the gas-phase reaction MgCpPh → MgCp + Ph was studied in a collision-limit estimate on r²SCAN-D4//PBE0-D3(BJ) (remark: not checked against measurements), where its log10 of an upper bound on the high-pressure rate constant in s⁻¹ (200 °C) equals -13.1, its log10 of an upper bound on the high-pressure rate constant in s⁻¹ (300 °C) equals -7.7 and its log10 of an upper bound on the high-pressure rate constant in s⁻¹ (400 °C) equals -3.9.
electron-impact ion-pair formation from gas-phase TeO$_{2}$F giving TeOF⁺ and O⁻ was studied in r²SCAN-D4//ωB97X-D3(BJ) (remark: not checked against measurements), where its thermochemical threshold energy at 0 K equals 10.64 eV.
Intact adsorbed MoO2Cl2 on clean (110) surface of tungsten (adsorption density 0.88 nm⁻²) was studied in r²SCAN on r²SCAN+rVV10 geometries (remark: partly dissociated, with a bond stretched by over 18%; at best metastable, as a reacted form is lower), where its work function with the adsorbate equals 5.13 eV.
the aqueous cleavage of the Sb-O bond of Sb(OH)2-OSb(OH)2 (a cluster model of the native oxide of a III-V compound of Sb) by water (in neat water with 3 additional explicit waters, associative route) was studied in PBE0-D3(BJ)/SMD//B3LYP-D4 (remark: this method missed its lab check), where its Gibbs energy barrier at 25 °C (largest rise from the reactants or any minimum reached first) equals 62.6 kJ/mol and its log10 of the Eyring rate per bond in s⁻¹ (25 °C, in pure water) equals 1.8.
Bis(ethylbenzene)molybdenum adsorbed on amorphous Si3N4 with 4.3 NH2 and 4.3 NH per nm² (1.16 nm² cell) was studied in ωB97M-V//r²SCAN+rVV10 (remark: not checked against measurements; a structure isn't fully relaxed; crowded by its periodic images; one patch of a glass that a learned potential made; the slab has a lower form), where its molecular adsorption energy (negative if bound) equals -1.18 eV.
A Zn atom (bonded to 5 O; 2.69 Å from the defect) at interstitial H (charge +1; as a hydroxyl; nearest metals Ga at 2.4 Å, Zn at 2.5 Å, Zn at 2.7 Å, Zn at 2.8 Å and Ga at 3.0 Å) in amorphous form of InGaZnO$_{4}$ was studied in LAK on r²SCAN geometries (remark: such values missed their lab check; a learned potential made the glass), where its quadrupole coupling C_Q of ⁶⁷Zn equals -17.3 MHz.
Within optB88-vdW//rev-vdW-DF2, Si$_{2}$Cl$_{6}$* on Si-terminated t-MoSi$_{2}$(112) (remark: the same calculation in rev-vdW-DF2 missed its lab check on binding energies) is found to have a harmonic free energy of adsorption at 10 Pa (200 °C) of 0.57 eV, a harmonic free energy of adsorption at 10 Pa (300 °C) of 0.83 eV and a harmonic free energy of adsorption at 10 Pa (400 °C) of 1.09 eV.
an O vacancy near the interface of amorphous HfO2 on amorphous InGa3Zn2O8 (5.0 Å into the amorphous InGa3Zn2O8 from interface 2, at a site bonded to 2 Ga + 1 In, Fermi level at the VBM of amorphous InGa3Zn2O8, against O2 molecules) was studied in DFT-HSE06 (remark: one site in one model; not checked against measurements), where its formation energy (charge 0) equals 3.83 eV.
F atom loss from gas-phase CoOF⁻ to give CoO⁻ was studied in ωB97M-V//ωB97X-D3(BJ) (remark: not checked against measurements; a ground state's spin is unsure), where its dissociation energy at 0 K equals 6.18 eV.
Within r²SCAN molecular dynamics, the recoil ejection of H from the surface of Si0.5Ge0.5(100)-(2×1), with one H on each dimer atom (kick along the outward normal to the H atom, which has 1 H-Ge bond to the surface and is outermost, 1.22 nm² cell at 0 K, one trajectory after a recoil of 3.324 eV) is found to have a force pulling the H back (at 2.26 fs) of 2.62 eV/Å, a force pulling the H back (at 5.23 fs) of 2.15 eV/Å, a force pulling the H back (at 9.63 fs) of 0.71 eV/Å and a force pulling the H back (at 15.85 fs) of 0.30 eV/Å.
Within transition-state theory on r²SCAN+rVV10, the reaction [C2H5O]* + Mo(PhEt)2 → [C2H5O]Mo(PhEt)* + PhEt (Mo(PhEt)2 = bis(ethylbenzene)molybdenum) at a full inhibitor layer of ethanol (bound by EtOH + OH* → C2H5O* + H2O; 5.4 per nm²), less one molecule per cell, on amorphous Al$_{2}$O$_{3}$ surface bearing 7.2 OH groups per nm² (1.11 nm² slab cell, gas phase at 10 Pa) (remark: not checked against measurements; crowded by its periodic images; from a constrained structure, not a true saddle; one patch of a glass that a learned potential made; the slab has a lower form; the top may be a constrained point on the way into the layer; with estimated vibrations) is found to have a Arrhenius activation energy of the reaction from the adsorbed state (250 °C) of 3.01 eV, a log10 of the prefactor of the reaction from the adsorbed state in s⁻¹ (250 °C) of 12.2 and a log10 of the rate constant of the reaction from the adsorbed state in s⁻¹ (250 °C) of -16.8.
A freestanding 0.69 nm thick membrane with (111) surface orientation, made of Al (space group Fm$\bar{3}$m, #225) (slab of 3 atomic layers, ordered F adlayer (7.3 atoms/nm²) on the top surface) was studied in RPBE on rescaled r²SCAN geometries (remark: not checked against measurements; partly reconstructed from the ideal cut), where its adsorption energy per F atom (against ½ F2, negative if bound, without zero-point energy) equals -3.84 eV.
Within r²SCAN-D4//PBE0-D3(BJ), the gas-phase reaction Zr(SiH3)(NMe2)3 → Zr(SiH3)(NMe2)2 + NMe2 (remark: not checked against measurements) is found to have a bond dissociation enthalpy at 298 K of 369.0 kJ/mol.
Within harmonic transition-state theory on rev-vdW-DF2, the reaction SiCl2I2* → SiCl2I* + I* on Si-terminated CoSi2(111) (remark: this method missed its lab check on barriers) is found to have a log10 of the forward rate constant in s⁻¹ (200 °C) of 9.4, a log10 of the forward rate constant in s⁻¹ (300 °C) of 10.0, a log10 of the forward rate constant in s⁻¹ (400 °C) of 10.5, a log10 of the backward rate constant in s⁻¹ (300 °C, per site at unit coverages) of -2.4 and a log10 of the reaction probability per collision from the gas (300 °C) of -2.6.
An In atom (bonded to 6 O; to 5 O without the defect; 3.71 Å from the defect) at an O vacancy (charge 0; the missing O was bonded to 3 In; nearest metals In at 1.7 Å, In at 1.8 Å, In at 2.8 Å, In at 3.3 Å and In at 3.7 Å) in amorphous indium zinc oxide with an atomic In:Zn ratio of 2:1 was studied in HSE06 on r²SCAN geometries (remark: such values missed their lab check, which had only other elements; a learned potential made the glass), where its quadrupole coupling C_Q of ¹¹⁵In equals -231 MHz.
Within rev-vdW-DF2, an antiparallel heterobilayer of PtSe$_{2}$ on HfSe$_{2}$ undergoing interlayer sliding from AbC AcB to AbC BaC (anion positions in capital letters, lowest plane first, strained to remove the lattice mismatch) (remark: not checked against measurements; sensitive to the choice of valence shells) is found to have an interlayer binding energy (in AbC AcB stacking) of 19.82 meV/Å², a sliding barrier (out of AbC AcB stacking) of 25.49 meV per unit cell, a sliding barrier per area (out of AbC AcB stacking) of 2.123 meV/Å², a sliding barrier (out of AbC BaC stacking) of 8.80 meV per unit cell and a peak interlayer shear stress (out of AbC AcB stacking) of 423 MPa.
perovskite KNbO3 (stress-free, space group R3m, pseudocubic axes a ≤ b ≤ c) was studied in DFT-PBEsol (remark: the same calculation in r2SCAN+rVV10 missed its lab check; the cell is polar, so this may be a frozen ferroelectric's response; one mode may be slightly unstable), where its soft-mode frequency along a equals 203 cm-1, its soft-mode frequency along b equals 202 cm-1, its soft-mode frequency along c equals 202 cm-1, its soft-mode share of the ionic permittivity along a equals 0.70, its soft-mode share of the ionic permittivity along b equals 0.54 and its soft-mode share of the ionic permittivity along c equals 0.54.
Within scalar-relativistic r²SCAN, an isolated neutral Li–Sc atom pair (lowest electronic state located, positive if the negative end points away from Sc) is found to have a dipole moment (0.07 Å apart) of 1.55 D, a dipole moment (0.1 Å apart) of 1.47 D, a dipole moment (0.125 Å apart) of 1.42 D, a dipole moment (0.15 Å apart) of 1.35 D, a dipole moment (0.2 Å apart) of 0.66 D and a dipole moment (0.25 Å apart) of 0.54 D.
Within DFT-HSE06, the aluminum–vacancy complex ($\mathrm{Al_{Ga}}$–$\mathrm{V_{Ga}}$) in zinc-blende GaP (space group F$\bar{4}$3m, #216) (lowest-energy structure on the migration pathway) (remark: a rival form or path lies close; not checked against measurements) is found to have a relaxation volume (charge -3, Fermi level at the valence band top) of -11.5 Å³ and a relaxation volume (charge -3, Fermi level at the conduction band bottom) of -1.9 Å³.
Within B3LYP-D4/C-PCM with no outer waters, the solute HBr in liquid H2O (singlet) is found to have a Br-H bond length of the most positive H of 1.435 Å and a zero-point energy of 15.3 kJ/mol.
wz-GaN with a cation-site Er concentration of 16.7% (relaxed lattice parameters and positions (zero stress), one Ga$_{40}$Er$_{8}$N$_{48}$ SQS, no configurational averaging) was studied in r²SCAN+rVV10, where its volume per cation site equals 24.38 Å³, its c/a ratio equals 1.599 and its mean internal parameter u equals 0.3817.
Within r²SCAN + Landauer transport, Cl impurity at the hcp Ru (10$\bar{1}$2)[1$\bar{2}$10] symmetric tilt GB (substituted for Ru, areal solute concentration 1.46 atoms/nm²) (remark: this method missed its lab check on pure metals' clean boundaries; may not be converged) is found to have a specific resistance added to the clean boundary's of 0.051 fΩ m², a specific resistance of 0.595 fΩ m², a mean electron reflection probability of 50.9 % and a Landauer conductance per area of 0.8553 ×10¹⁵ S/m².
Within PBE0-D3(BJ)//ωB97X-D3(BJ), the vapor-phase elimination of atomic H from RuH$_{4}$ to give RuH$_{3}$ (remark: not checked against measurements) is found to have a bond dissociation energy at 0 K of 2.78 eV.
Within ωB97M-V//ωB97X-D3(BJ), gaseous AlMe2(OiPr) (name: isopropoxodimethylaluminium (DMAI)) is found to have a change in the cation's energy on relaxing from the neutral's geometry of -0.70 eV.